GaN(0001), with H on three in four of the top Ga atoms, recoil ejection of N from the surface, N atom 2.31 Å below the topmost atom, with 4 N-Ga bonds to the surface, recoil along the outward surface normal, 1.05 nm² cell, 0 K; r2SCAN molecular dynamics (remark: not checked against measurements); outward kinetic energy of escaped nitrogen (estimated, 11.93 eV recoil) 0.14 eV